Simulation summary

| Compound | Symmetry | Case | Functional | Remark | Result |
|---|---|---|---|---|---|
| one Cu atom on free-standing monolayer 1T-SnS2 with one S vacancy in the upper face | - | - | r²SCAN+rVV10 | this method missed its lab check | E$_{ads}$ at the most favorable site, referenced to the isolated atom, positive for binding 4.07 eV; transition-state energy relative to the isolated atom, for passage through the sheet -2.18 eV; lowest-energy-site energy with respect to bulk copper 0.07 eV; energy at the through-sheet saddle point with respect to bulk copper 1.96 eV; ΔE at the most stable site, relative to an adatom on the defect-free sheet -0.90 eV; transition-state energy of through-layer migration, adatom on the pristine layer as reference 0.98 eV |
| one Y atom on free-standing monolayer 1H-MoS2 with one S vacancy in the upper face | - | - | rev-vdW-DF2 on r²SCAN+rVV10 geometries | the same calculation in r2SCAN+rVV10 missed its lab check | E$_{ads}$ at the most favorable site, referenced to the isolated atom, positive for binding 5.70 eV; transition-state energy relative to the isolated atom, for passage through the sheet 1.13 eV; ΔE at the most stable site, relative to an adatom on the defect-free sheet -3.16 eV; transition-state energy of through-layer migration, adatom on the pristine layer as reference 3.66 eV |
| one Mn atom on free-standing pristine monolayer 1H-MoTe2 | - | - | RPBE on r²SCAN+rVV10 geometries | the same calculation in r2SCAN+rVV10 missed its lab check | E$_{ads}$ at the most favorable site, referenced to the isolated atom, positive for binding 2.06 eV; transition-state energy relative to the isolated atom, for passage through the sheet 0.64 eV |
| single Ru atom on freestanding pristine monolayer 1H-NbS$_2$ | - | - | rev-vdW-DF2 | the same calculation in r2SCAN+rVV10 missed its lab check | E$_{ads}$ at the most favorable site, referenced to the isolated atom, positive for binding 6.45 eV; transition-state energy relative to the isolated atom, for passage through the sheet -3.62 eV; lowest-energy-site energy with respect to bulk ruthenium 0.71 eV; energy at the through-sheet saddle point with respect to bulk ruthenium 3.54 eV |
| In/1H-MoSe$_2$ free-standing monolayer with a four-Se vacancy cluster made of two adjacent empty columns (one In atom) | - | - | HSE06+rVV10 on r²SCAN+rVV10 geometries | the same calculation in r2SCAN+rVV10 missed its lab check | E$_{ads}$ at the most favorable site, referenced to the isolated atom, positive for binding 3.01 eV; transition-state energy relative to the isolated atom, for passage through the sheet -2.65 eV; ΔE at the most stable site, relative to an adatom on the defect-free sheet -1.69 eV; transition-state energy of through-layer migration, adatom on the pristine layer as reference -1.33 eV |
| single P atom on freestanding 1L h-BN with one V_B defect | - | - | r²SCAN+rVV10 | barely checked against measurements | adsorption energy E$_{ads}$ at the most favourable site (referenced to the free atom, positive means bound) 10.57 eV; energy relative to an adatom on the pristine sheet (at its deepest site) -10.43 eV |
| Co adatom on a free-standing 1T-HfSe$_2$ monolayer containing a single top-layer Se vacancy | - | - | r²SCAN+rVV10 | this method missed its lab check | E$_{ads}$ at the most favorable site, referenced to the isolated atom, positive for binding 4.19 eV; transition-state energy relative to the isolated atom, for passage through the sheet -2.92 eV; lowest-energy-site energy with respect to bulk cobalt 0.71 eV; energy at the through-sheet saddle point with respect to bulk cobalt 1.98 eV; ΔE at the most stable site, relative to an adatom on the defect-free sheet -0.89 eV; transition-state energy of through-layer migration, adatom on the pristine layer as reference 0.38 eV |
| one Na atom on free-standing graphene with a divacancy whose 4 rim atoms each carry one H | - | - | r²SCAN+rVV10 | this method missed its lab check | E$_{ads}$ at the most favorable site, referenced to the isolated atom, positive for binding 1.03 eV; transition-state energy relative to the isolated atom, for passage through the sheet 1.01 eV; lowest-energy-site energy with respect to bulk sodium 0.10 eV; energy at the through-sheet saddle point with respect to bulk sodium 2.14 eV; ΔE at the most stable site, relative to an adatom on the defect-free sheet -0.10 eV; transition-state energy of through-layer migration, adatom on the pristine layer as reference 1.93 eV |
| one Na atom on suspended single-layer 1T-HfS$_2$ with a closest-spaced pair of V_S, one per face | - | - | HSE06+rVV10 on r²SCAN+rVV10 geometries | the same calculation in r2SCAN+rVV10 missed its lab check | E$_{ads}$ at the most favorable site, referenced to the isolated atom, positive for binding 2.02 eV; transition-state energy relative to the isolated atom, for passage through the sheet 0.44 eV; ΔE at the most stable site, relative to an adatom on the defect-free sheet 0.23 eV; transition-state energy of through-layer migration, adatom on the pristine layer as reference 2.70 eV |
| Zn single atom on free-standing 1L 1H-MoS$_2$ with three S column vacancies about one ring | - | - | r²SCAN+rVV10 | this method missed its lab check | E$_{ads}$ at the most favorable site, referenced to the isolated atom, positive for binding 2.21 eV; transition-state energy relative to the isolated atom, for passage through the sheet -0.53 eV; lowest-energy-site energy with respect to bulk zinc -0.52 eV; energy at the through-sheet saddle point with respect to bulk zinc 1.15 eV; ΔE at the most stable site, relative to an adatom on the defect-free sheet -2.02 eV; transition-state energy of through-layer migration, adatom on the pristine layer as reference -0.34 eV |
| Cu | No. 225 | O_i–S_Cu defect pair, 108-atom host supercell | PBEsol on rescaled r²SCAN geometries | not checked against measurements | binding energy E$_b$ in the most energetically favorable arrangement identified (positive values indicate attraction) 0.192 eV |
| h-BN monolayer, free-standing, with a 21.8° tilt grain boundary of 5- and 7-membered rings with like-atom N-N bonds, and one Au atom | - | - | RPBE on r²SCAN+rVV10 geometries | the same calculation in r2SCAN+rVV10 missed its lab check | E$_{ads}$ at the most favorable site, referenced to the isolated atom, positive for binding 0.01 eV; transition-state energy relative to the isolated atom, for passage through the sheet 3.80 eV; ΔE at the most stable site, relative to an adatom on the defect-free sheet -0.20 eV; transition-state energy of through-layer migration, adatom on the pristine layer as reference 3.61 eV |